First-principles data

We ran r2SCAN on W on Ga's site in zinc-blende GaP (F-43m) (charge +1, 2 unpaired electrons) and found that its off-center displacement of W is 0.01 Å.
We ran r2SCAN on a tungsten-on-indium substitution in bixbyite In2O3 (Ia-3) (+3 charge state, on the C2 indium site) and found that its off-center displacement of W is 0.04 Å.
When W on Ga's site in β-Ga2O3 (C2/m) (octahedral Ga site, charge +3) is calculated with r2SCAN, the off-center displacement of W is 0.04 Å.
We ran r2SCAN on W on Al's site in wurtzite AlN (P63mc) (charge +1, 2 unpaired electrons) and found that its off-center displacement of W is 0.19 Å.
We ran r2SCAN on a tungsten-on-boron substitution in zincblende BP (F-43m) (net charge -1 e) and found that its off-center displacement of W is 0.00 Å.